La17Sn6ReO36 (P1), (110) surface by r2SCAN meta-GGA (remark: perhaps lowered by a distortion) → surface energy 0.64 J/m²